Computed values

Task: estimate the HSE06 (partly with r2SCAN force constants) + T-matrix and Boltzmann transport result for Bi on Si's site in 4H-SiC (P63mc) (4H polytype, hexagonal (h) Si site, charge +1, no free-carrier scattering, 1e20 defects/cm³, averaged over directions) (remark: the same calculation in r2SCAN missed its lab check on dopants that give free carriers; the defect's scattering is probably a little low; from a small supercell, whose images affect the defect strongly).
Answer: κ_lat at room temperature with the defect modeled as a pure force-constant perturbation 348 W m-1 K-1

Task: estimate the ωB97X-D3(BJ) result for gaseous SnCl3(OEt)⁻ (doublet, anion of: trichloro(ethoxo)tin).
Answer: net Hirshfeld charge on the Sn atom 0.40 e, min. signed Hirshfeld charge on one Cl atom -0.37 e, most positive Cl net atomic charge by Hirshfeld partitioning -0.32 e, partial charge of the coordinated ethoxy group in the Hirshfeld scheme -0.36 e, Hirshfeld spin on Sn 0.45 and lowest Hirshfeld atomic spin density among the Cl atoms 0.10

Task: estimate the rev-vdW-DF2 on r2SCAN+rVV10 geometries result for the reaction Y-O + H2O → Y-OH + H-O of one molecule with one Y-O bond in amorphous Y2O3 (at one 2.18 Å bond picked as typical, with the attacked Y bonded to 6 O, and the leaving O to 5 Y at angles of 85°, 103°, 118° and 150° to the bond) (remark: the same calculation in r2SCAN+rVV10 missed its lab check on reaction energies; a learned potential made the glass; other bonds change too; the search is unsure in glasses with a metal; the molecule falls apart with no barrier; the attacked bond doesn't fully break).
Answer: net reaction energy E_rxn (reference: molecule in vacuum and empty glass matrix, negative values favorable) -1.19 eV

Task: estimate the harmonic transition-state theory on RPBE//rev-vdW-DF2 result for the loss of one H atom from adsorbed CH3CH2CH2CH2 to the Co/Si-terminated CoSi(100) surface, leaving CH3CH2CH2CH* and H*.
Answer: log10 k_fwd (s⁻¹) at 200 °C 7.0, log10 k_fwd (s⁻¹) at 300 °C 8.0, log10 k_fwd (s⁻¹) at 400 °C 8.7 and base-10 logarithm of the per-site reverse rate constant in s⁻¹ at 300 °C and unit coverages 10.7